Simulation summary

Crystal	Case	Theory	Remark	ΔG(separated reactants → adduct Int2) at 25 °C [kJ/mol]
reaction of Si(OH)₃-OPO(OH)₂ (cluster model of PSG) with HF and H₃O⁺ in aqueous solution that cleaves the Si-O bond	associative reaction path, 1 M etchant as a preformed complex, 3 added explicit waters	PBE0-D3(BJ)/SMD//B3LYP-D4	this method missed its lab check	-17.1